Computed values

| crystal | symmetry | case | functional | remark | result |
|---|---|---|---|---|---|
| WC | No. 187 | vacancy-assisted manganese migration, replacing tungsten, with a tungsten-site vacancy as its partner | optB86b-vdW on r²SCAN geometries | - | local magnetic moment on Mn in the most stable configuration 0.74 μ_B |
| Cu | No. 225 | Mn solute atom at the (111) surface, top-layer Mn_Cu substitution midway between A steps, unreconstructed (557) vicinal with 12.4 Å wide terraces, 1 Mn per 7.6 Å of step | r²SCAN+rVV10 on rescaled PBEsol geometries | - | local magnetic moment on Mn 4.1 μ_B |
| BP | F-43m | Mn on B's site at the coherent twin boundary on (111), a rotation twin, charge -1 | r²SCAN | the charge may not stay on the guest | magnetic moment of the manganese atom on the lattice site closest to the fault 3.71 μ_B; local magnetic moment on Mn in the bulk-like region away from the fault 0.67 μ_B |
| Al3Sc | No. 221 | manganese on an aluminum site at an antiphase domain boundary lying on (111), one half-crystal displaced by 1/2[1-10] relative to the other | r²SCAN | - | magnetic moment of the manganese atom on the lattice site closest to the fault 3.71 μ_B; local magnetic moment on Mn in the bulk-like region away from the fault 3.70 μ_B |
| GaAs | No. 216 | manganese replacing gallium at the intrinsic stacking fault on the (111) plane, defect charge of -1 | r²SCAN (VASP) | - | magnetic moment of the manganese atom on the lattice site closest to the fault 4.23 μ_B; local magnetic moment on Mn in the bulk-like region away from the fault 4.22 μ_B |
| CoSi2 | No. 225 | manganese substitutional on silicon | optB86b-vdW on r²SCAN geometries | - | local magnetic moment on Mn 1.80 μ_B |
| Al | Fm-3m | Mn-F pair (Mn on Al's site and F off-centre on a vacant Al site), 108-site supercell, 3.32 Å apart, on lattice sites 2.82 Å apart, sharing 1 host neighbour, F beside 3 Al | r²SCAN | - | local magnetic moment on Mn 3.37 μ_B; local magnetic moment on F 0.00 μ_B |
| HfN | No. 225 | substitutional Mn on the Hf site at the coherent (111) twin boundary with the mirror plane on the cation layer | r²SCAN | - | magnetic moment of the manganese atom on the lattice site closest to the fault 3.92 μ_B; local magnetic moment on Mn in the bulk-like region away from the fault 4.07 μ_B |